DFT results

According to DFT (PBEsol), B substituting for C (next to 3 Mo and 3 Zr) in Zr2Mo2C3 [P-1] (1 in 15) has a density of states within about 0.4 eV of the Fermi level of 0.446 states/eV per atom.

At the PET-OMat-S (machine-learned potential) level, the (100) facet of MnNi4Ge [#12] (11.2 Å thick) shows a surface energy of 2.19 J/m².

At the HSE06 hybrid DFT level, K3ReH6 [#225] shows a computed gap between filled and empty levels of 1.475 eV and a largest spin moment on one atom of 0.735 μB.

At the rVV10 level, the neutral point defect V_S (site 1 of 5) in ZrSn3S5Se3 [#156] (36-atom simulation cell) shows a computed widest gap near the Fermi level of 0.314 eV and a computed gap between filled and empty levels of 0.314 eV.

According to r2SCAN meta-GGA, the (10-10) facet of Ti3Ni3Ge2Si [#189] (21.3 Å thick) has a density of states within about 0.2 eV of the Fermi level of 0.710 states/eV per atom.

According to r2SCAN+rVV10, the point defect Co_Sc in rock-salt scandium monoselenide (substitution level 1/16) (remark: doubtful) has a substitution energy of 1.90 eV.

At the DFT-LDA level, the (100) facet of BaAuNiSn2 [#129] (9.4 Å thick) (remark: doubtful) shows a density of states within about 0.2 eV of the Fermi level of 0.733 states/eV per atom.

At the vdW-DF2 level, the (10-10) surface of BaCa3Pd [P63/mmc] (14.1 Å film) shows a computed band gap of 0.00 eV.

According to SevenNet-0 (machine-learned potential), Sc2PdZn6 [#12] (remark: doubtful: it relaxed to a cell whose proportions differ from the given one's by over 8%) has a lowest optical phonon at the zone centre (negative if imaginary) of 55.09 cm⁻¹.

According to HSE06 hybrid DFT, the (311) facet of L12 Pt3In [#221] (7.2 Å thick) has a density of states within about 0.2 eV of the Fermi level of 0.472 states/eV per atom.

At the r2SCAN+rVV10 level, In substituting for Cd (site 2 of 3) in MgCdS2 [P3m1] (1 in 9) shows a substitution energy of 1.24 eV.

According to DFT (PBEsol), InAl4AsPSb3 [#8] has an energy of mixing from InAl4As2Sb3 and InAl4P2Sb3 in the Cm structure of 0.413 meV/atom.

At the r2SCAN meta-GGA level, the (11-20) facet of Al2BP2As [#156] (7.4 Å thick) shows a mean distance to the nearest neighbour of 2.154 Å, a distance between the film's outermost nuclei of 6.253 Å and a shortest distance between two atoms of 1.913 Å.

According to HSE06+D3(BJ), the point defect Sn_S in 2H-tantalum disulfide [#194] (2.78% Sn-doped) (remark: doubtful: the cell isn't fully relaxed) has a density of states within about 0.4 eV of the Fermi level of 0.361 states/eV per atom.

At the HSE06 hybrid DFT level, Sn4GeSi7 [#1] (remark: doubtful: the average over energy may be far from the value at the Fermi level itself, and can even change the other way) shows a density of states within about 0.4 eV of the Fermi level of 0.028 states/eV per atom.

According to DFT-LDA, the (100) surface of BaIr2BAs [I4mm] (6.0 Å film) has a work function of 4.28 eV.